Calculated properties

When AlB2-type yttrium diboride ((10-10) biaxial strain, ε = -1.5%) is calculated with PET-MAD-S 1.6 (machine-learned potential), the energy relative to the unstrained cell is 5.959 meV/atom and the mean in-plane stress, positive in tension is -5.357 GPa.
When face-centered cubic aluminium ((001) biaxial strain, ε = +1.5%) is calculated with PET-MAD-S 1.6 (machine-learned potential), the energy relative to the unstrained cell is 2.068 meV/atom and the mean in-plane stress, positive in tension is 1.495 GPa.
When rutile SnO2 (P42/mnm) (-1% biaxial strain in the (001) plane) is calculated with PBEsol+D3, the energy relative to the unstrained cell is 2.092 meV/atom and the mean in-plane stress, positive in tension is -2.692 GPa.
We ran PBEsol on tetragonal gallium aluminum antimonide (GaAlSb2) (P-4m2, tetragonal) ((001) biaxial strain, ε = +0.75%) and found that its energy relative to the unstrained cell is 0.778 meV/atom and its mean in-plane stress, positive in tension is 0.603 GPa.
When B1 lead(II) selenide (ε_[001] = +4.5%, uniaxial) is calculated with LDA, the energy relative to the unstrained cell is 21.17 meV/atom and the uniaxial stress, positive in tension is 5.085 GPa.
We ran GFN1-xTB (tight binding) on cubic aluminium phosphide ((001) biaxial strain, ε = +1%) and found that its energy relative to the unstrained cell is 1.336 meV/atom and its mean in-plane stress, positive in tension is 0.964 GPa.
When hcp Re (P63/mmc) (-3% biaxial strain in the (10-10) plane) is calculated with EAM (force field), the energy relative to the unstrained cell is 55.79 meV/atom and the mean in-plane stress, positive in tension is -20.97 GPa.
When bcc wolfram ((111) biaxial strain, ε = +2%) is calculated with EAM (force field), the energy relative to the unstrained cell is 22.12 meV/atom and the mean in-plane stress, positive in tension is 11.82 GPa.
When Al3PAs2 (P3m1) (-1% biaxial strain in the (10-10) plane) is calculated with PET-OMat-S+D3(BJ) (machine-learned potential), the energy relative to the unstrained cell is 2.070 meV/atom and the mean in-plane stress, positive in tension is -1.527 GPa.
We ran PBEsol on tetragonal Al3P2Sb (I-4m2, tetragonal) ((001) biaxial strain, ε_∥ = +1.6%, ε_⊥ = 0) and found that its energy relative to the unstrained cell is 5.801 meV/atom and its mean in-plane stress, positive in tension is 2.485 GPa.
When tetragonal magnesium zinc oxide (MgZnO2) (P4/mmm, tetragonal) ((110) biaxial strain, ε = +0.8%) is calculated with LDA, the energy relative to the unstrained cell is 1.118 meV/atom and the mean in-plane stress, positive in tension is 2.332 GPa.
We ran GFN1-xTB (tight binding) on InGaN2 (P-4m2) (+1.2% uniaxial strain along [001]) and found that its energy relative to the unstrained cell is 0.451 meV/atom and its uniaxial stress, positive in tension is 0.822 GPa.
We ran rigid-ion Morse (force field) on wurtzite zinc(II) oxide ((0001) biaxial strain, ε_∥ = -2.4%, ε_⊥ = 0) and found that its energy relative to the unstrained cell is 15.82 meV/atom and its mean in-plane stress, positive in tension is -9.629 GPa.
We ran PET-OMat-S (machine-learned potential) on trigonal AlBN2 (P3m1, trigonal) ((10-10) biaxial strain, ε_∥ = +2.4%, ε_⊥ = 0) and found that its energy relative to the unstrained cell is 17.29 meV/atom and its mean in-plane stress, positive in tension is 13.23 GPa.
When SiSn (P-6m2) (-2.4% biaxial strain in the (0001) plane, other dimensions held) is calculated with r2SCAN, the energy relative to the unstrained cell is 17.04 meV/atom and the mean in-plane stress, positive in tension is -4.416 GPa.
We ran PBE on beta-Cu2BaS2 ((001) biaxial strain, ε = -1.5%) and found that its energy relative to the unstrained cell is 3.446 meV/atom and its mean in-plane stress, positive in tension is -1.868 GPa.
When rock-salt cadmium(II) oxide ((111) biaxial strain, ε_∥ = +1.5%, ε_⊥ = 0) is calculated with PBEsol, the energy relative to the unstrained cell is 5.643 meV/atom and the mean in-plane stress, positive in tension is 4.495 GPa.
We ran PET-OMat-S (machine-learned potential) on tetragonal zirconium oxide (ZrO2) (P4_2/nmc, tetragonal) ((001) biaxial strain, ε = +2%) and found that its energy relative to the unstrained cell is 14.61 meV/atom and its mean in-plane stress, positive in tension is 9.770 GPa.
We ran PBEsol on half-Heusler lithium zinc phosphide (ε_[001] = -1.5%, uniaxial) and found that its energy relative to the unstrained cell is 1.385 meV/atom and its uniaxial stress, positive in tension is -1.800 GPa.
We ran PBE+rVV10L on NaCl-type calcium monotelluride ((111) biaxial strain, ε = -3%) and found that its energy relative to the unstrained cell is 12.93 meV/atom and its mean in-plane stress, positive in tension is -2.223 GPa.
We ran PET-MAD-S 1.6 (machine-learned potential) on tetragonal HfSiC2 (P-4m2, tetragonal) ((001) biaxial strain, ε = +2%) and found that its energy relative to the unstrained cell is 5.809 meV/atom and its mean in-plane stress, positive in tension is 3.534 GPa.
When zinc-blende GaAs (F-43m) (+1.2% biaxial strain in the (001) plane) is calculated with PBE, the energy relative to the unstrained cell is 2.149 meV/atom and the mean in-plane stress, positive in tension is 1.179 GPa.
We ran r²SCAN+D3(BJ) on CdCl2-type cadmium(II) bromide (ε_[11-20] = +1.5%, uniaxial) and found that its energy relative to the unstrained cell is 0.705 meV/atom and its uniaxial stress, positive in tension is 0.603 GPa.
When cubic zinc(II) sulfide ((001) biaxial strain, ε = -1%) is calculated with PET-OMAD-S (machine-learned potential), the energy relative to the unstrained cell is 1.107 meV/atom and the mean in-plane stress, positive in tension is -0.926 GPa.